Computed values

cubic LiTiIrSn (F-43m), in the LiHfIrSn lattice | HSE06 (remark: doubtful) | electron effective mass 1.67 m_e
trigonal RaMnTeO6 (P312), pressurized to 2 GPa | SCAN | electron effective mass 0.97 m_e
rhombohedral HgMg2S2Se (R3m) | EV93 | electron effective mass 0.19 m_e
monoclinic In2S3 (Cc) | PBEsol+D3 | electron effective mass 0.22 m_e
tetragonal Sr2Lu2O5 (P4/mmm) | MS2 | electron effective mass 0.37 m_e
orthorhombic PbS (Cmcm), pressurized to 4 GPa | rev-vdW-DF2 | electron effective mass 0.15 m_e [lab value: PbS (Fm-3m) at ambient pressure: electron mass = 0.1 m_e]
CdTiN2 (P3m1), on the lattice of ZnTiN2 | PBEsol (remark: doubtful) | electron effective mass 0.90 m_e
rhombohedral ZnAl2Se4 (R-3m), biaxially strained by +2% in the (0001) plane | r2SCAN+D3(BJ) | electron effective mass 0.18 m_e
monoclinic C4H5ClN2O4 (P21/c), pressurized to 6 GPa | LDA | electron effective mass 2.08 m_e
tetragonal RbBrF (I4/mmm), in the RbClF lattice | HSE06 | electron effective mass 1.09 m_e
monoclinic AlGa3S4Br4 (Cm) | LDA | electron effective mass 0.29 m_e
rhombohedral HgZn4Te5 (R3m), +1% strain applied along the [0001] axis | WC | electron effective mass 0.05 m_e
beta-V2O5, biaxially strained by -1% in the (001) plane | r2SCAN+D3(BJ) (remark: doubtful) | electron effective mass 1.05 m_e
tetragonal BaCu2O2 (I41/amd), +1% strain applied along the [100] axis | r2SCAN | electron effective mass 0.37 m_e
rhombohedral Pb4STe3 (R-3m), biaxially strained by -3% in the (0001) plane | r2SCAN (remark: doubtful: the gap is so narrow that the bands may be inverted) | electron effective mass 0.16 m_e
cubic KSbF6 (Fm-3m) | PBEsol | electron effective mass 1.11 m_e
monoclinic MgCu2SiS2Se2 (C2) | MS0 | electron effective mass 0.21 m_e
rhombohedral NiCo2TiO6 (R3) | HSE06 (remark: doubtful) | electron effective mass 1.73 m_e
orthorhombic Cs3Na6SbAs2O12 (I222) | r2SCAN | electron effective mass 0.53 m_e
Tl2HgSnS4 (C2), on the lattice of Cs2HgSnS4 | r2SCAN (remark: doubtful) | electron effective mass 0.59 m_e
Mg2Cd3S4Te (R3m) | r2SCAN | electron effective mass 0.20 m_e
orthorhombic Bi2TeO6 (Aea2) | r2SCAN | electron effective mass 0.49 m_e
tetragonal CdCrSi4O10 (P4/ncc) | PBEsol | electron effective mass 0.54 m_e
Li2Ta2SeTe3 (P3m1), at 4 GPa | SCAN (remark: doubtful: the cell isn't fully relaxed) | electron effective mass 0.42 m_e